Computed values

Task: estimate the r2SCAN ΔSCF on r2SCAN+rVV10 geometries result for a surface Zr atom (bonded to 6 O, and to I of the adsorbate; 1.7 Å below the adsorbate-free surface's top heavy atom) beside reacted HI (split into I (on Zr) and H (on O)) on surface-hydroxylated m-ZrO2(-111) (4.5 OH_br/nm²) (coverage 0.75 per nm²) (remark: its lab check passed, but had no case like this; other products may be lower; less sure for a transition metal in a compound).
Answer: core-level Zr 3d5/2 binding-energy shift (relative to the substrate's own line) 0.03 eV, initial-state part of the Zr 3d5/2 shift (relative to the substrate's own line) 0.10 eV and final-state (screening) part of the Zr 3d5/2 shift (relative to the substrate's own line) -0.07 eV

Q: What does LAK on r2SCAN geometries give for the nearest metal to an H on metal at an O vacancy holding one H (charge +1) in amorphous multicomponent oxide with In, Ga and Zn cations in a mole ratio of 1:3:2 (remark: such values missed their lab check; a learned potential made the glass; some sites include a lasting rearrangement of the glass)?
A: The size of the quadrupole coupling C_Q of ⁷¹Ga (mean over 18 sites where that is Ga) is 17.6 MHz, the size of the quadrupole coupling C_Q of ⁷¹Ga (lowest of 18 sites where that is Ga) is 8.0 MHz, the size of the quadrupole coupling C_Q of ⁷¹Ga (highest of 18 sites where that is Ga) is 26.7 MHz, the scatter (1σ) of the size of the quadrupole coupling C_Q of ⁷¹Ga (over 18 sites where that is Ga) is 5.0 MHz and the size of the quadrupole coupling C_Q of ⁷¹Ga (mean over the 14 sites where it's bonded to 3 O and 1 H) is 17.4 MHz.

Q: What does r2SCAN+rVV10 give for a free-standing (001) slab of antipolar orthorhombic (Pbca) HfO2 with 2 cation layers (indexed on a 10.0 × 5.2 × 5.0 Å cell, bare) (remark: not checked against measurements; the film left that phase as it relaxed, and what it became depends on the search)?
A: The excess stress per face along the cell's 5.21 Å edge (positive if tensile) is 0.44 N/m, the excess stress per face perpendicular to the cell's 5.21 Å edge (positive if tensile) is 1.26 N/m and the magnitude of the shear excess stress per face along the cell's 5.21 Å edge is 0.00 N/m.

Q: What does r2SCAN with HSE06 band edges give for H on the P site in ordered In0.25Al0.75P in P-43m (an ordered alloy) (remark: a charge may not be stable; the host's gap may be too narrow)?
A: The transition level above valence band (-1/-2) is 2.35 eV and the transition level below conduction band (-1/-2) is 0.05 eV.

Q: What does hybrid DFT (HSE06) give for Sc on the Al site paired with Hf on the Al site in wurtzite aluminium nitride (charge 0, spin 1/2, about C1 symmetry, nucleus: Sc with 4 N at 2.05 to 2.11 Å, part of the defect and with the most spin) (remark: transition-metal guests' couplings missed their lab check; the orbital term is left out, and may be large)?
A: The principal ⁴⁵Sc hyperfine value (smallest in size) is -0.20 MHz, the principal ⁴⁵Sc hyperfine value (middle in size) is -15.4 MHz, the principal ⁴⁵Sc hyperfine value (largest in size) is 85.2 MHz and the core-polarization part of the isotropic ⁴⁵Sc hyperfine coupling is -36.5 MHz.

Q: What does r2SCAN on HSE06 geometries give for Y on the Ge site in α-quartz germanium(IV) oxide (charge +1, spin 1, about C1 symmetry, nucleus: Ge with 4 O at 1.72 to 1.81 Å, 4.04 Å from the atom with the most spin) (remark: a lower, rearranged state exists; the ground state is unsure; the isotropic part lacks core polarization)?
A: The isotropic ⁷³Ge hyperfine coupling a is 9.23 MHz and the axial ⁷³Ge hyperfine coupling b (A∥ = a + 2b) is 0.22 MHz.

Task: estimate the DD-RSH-CAM result for Rh on the Al site in ordered Ga0.25Al0.75P in P-43m (an ordered alloy).
Answer: emission width at 300 K (electron capture at charge 0) 0.30 eV

Q: What does binary-encounter-Bethe (BEB) theory on G0W0 levels//ωB97X-D3(BJ) give for gaseous MoCpCl(CO)3 (name: tricarbonylchloro(cyclopentadienyl)molybdenum) (remark: not checked against measurements)?
A: The total electron-impact ionization cross section at 8 eV is 0.0193 Å², the total electron-impact ionization cross section at 10 eV is 0.772 Å², the total electron-impact ionization cross section at 12 eV is 2.41 Å², the total electron-impact ionization cross section at 15 eV is 5.27 Å², the total electron-impact ionization cross section at 20 eV is 11.3 Å² and the total electron-impact ionization cross section at 30 eV is 20.4 Å².